With MACE-MPA-0 (machine-learned potential), we obtain for Al5CuY in No. 123 a GH of 57.86 GPa, a VRH Young's modulus of 139.9 GPa, an elastic stiffness coefficient c11 of 156.9 GPa, an elastic stiffness coefficient c12 of 32.60 GPa, an elastic stiffness coefficient c13 of 43.67 GPa and an elastic stiffness coefficient c33 of 169.6 GPa.

With EAM (force field), we obtain for NiTa3 in No. 223 a GH of 39.03 GPa, a VRH Young's modulus of 107.0 GPa, an elastic stiffness coefficient c11 of 274.8 GPa, an elastic stiffness coefficient c12 of 70.50 GPa, an elastic stiffness coefficient c44 of 17.77 GPa and a Poisson's ratio (Voigt–Reuss–Hill average) of 0.371.

With PET-OMAD-S (machine-learned potential), we obtain for InY2RbS4 in No. 187 a GH of 26.34 GPa, a VRH Young's modulus of 66.47 GPa, an elastic stiffness coefficient c11 of 82.29 GPa, an elastic stiffness coefficient c12 of 28.43 GPa, an elastic stiffness coefficient c13 of 27.72 GPa and an elastic stiffness coefficient c33 of 86.33 GPa.

Calculations on In4AuNi in No. 123 with r2SCAN yield a GH of 32.50 GPa, a VRH Young's modulus of 86.42 GPa, a maximum phonon frequency at Γ (simulation cell) of 190.9 cm⁻¹, a Poisson's ratio (Voigt–Reuss–Hill average) of 0.330, a longitudinal sound velocity vl (polycrystalline) of 3.731 km/s and a transverse wave speed cT in a polycrystalline solid of 1.881 km/s.

Calculations on Al2CoLaLi in No. 123 with SevenNet-l3i5 (machine-learned potential) yield a GH of 23.80 GPa, a VRH Young's modulus of 63.73 GPa, an elastic stiffness coefficient c11 of 172.4 GPa, an elastic stiffness coefficient c12 of 2.84 GPa, an elastic stiffness coefficient c13 of 30.56 GPa and an elastic stiffness coefficient c33 of 122.1 GPa.

Calculations on AgZnBa2N in No. 123 with SevenNet-0 (machine-learned potential) yield a GH of 17.71 GPa, a VRH Young's modulus of 46.36 GPa, an elastic stiffness coefficient c11 of 60.98 GPa, an elastic stiffness coefficient c12 of 19.88 GPa, an elastic stiffness coefficient c13 of 30.15 GPa and an elastic stiffness coefficient c33 of 92.83 GPa.

With SevenNet-0 (machine-learned potential), we obtain for BaSrZnTeO6 in F-43m a GH of 49.43 GPa, a VRH Young's modulus of 129.7 GPa, an elastic stiffness coefficient c11 of 154.3 GPa, an elastic stiffness coefficient c12 of 95.62 GPa, an elastic stiffness coefficient c44 of 70.12 GPa and a Poisson's ratio (Voigt–Reuss–Hill average) of 0.312.

Calculations on TiCs2Cl4Br2 in No. 12 with PET-OMAD-S (machine-learned potential) yield a GH of 5.43 GPa, a VRH Young's modulus of 14.06 GPa, a Poisson's ratio (Voigt–Reuss–Hill average) of 0.294, a longitudinal sound velocity vl (polycrystalline) of 2.231 km/s, a transverse wave speed cT in a polycrystalline solid of 1.206 km/s and a Debye temperature (elastic) of 128.4 K.

With Stillinger-Weber (force field), we obtain for Zn7Se2S4Te in No. 8 a GH of 34.95 GPa, a VRH Young's modulus of 92.33 GPa, a maximum phonon frequency at Γ (simulation cell) of 445.5 cm⁻¹, a Zn7Se6Te–Zn7S6Te mixing energy (Imm2 endmembers as reference) of 5.260 meV/atom, a Poisson's ratio (Voigt–Reuss–Hill average) of 0.321 and a longitudinal sound velocity vl (polycrystalline) of 5.323 km/s.

Calculations on Na2RbP in No. 225 with MACE-MPA-0 (machine-learned potential) yield a GH of 10.56 GPa, a VRH Young's modulus of 27.98 GPa, an elastic stiffness coefficient c11 of 44.47 GPa, an elastic stiffness coefficient c12 of 17.77 GPa, an elastic stiffness coefficient c44 of 9.02 GPa and a Poisson's ratio (Voigt–Reuss–Hill average) of 0.325.

With MACE-MPA-0 (machine-learned potential), we obtain for Hf2ZrAl in P4/mmm a GH of 54.03 GPa, a VRH Young's modulus of 141.8 GPa, an elastic stiffness coefficient c11 of 164.2 GPa, an elastic stiffness coefficient c12 of 106.8 GPa, an elastic stiffness coefficient c13 of 108.5 GPa and an elastic stiffness coefficient c33 of 159.6 GPa.

With PET-OMat-S (machine-learned potential), we obtain for TiGa2In2N5 in No. 160 a GH of 63.30 GPa, a VRH Young's modulus of 165.2 GPa, an elastic stiffness coefficient c11 of 242.1 GPa, an elastic stiffness coefficient c12 of 89.65 GPa, an elastic stiffness coefficient c13 of 84.88 GPa and an elastic stiffness coefficient c33 of 268.6 GPa.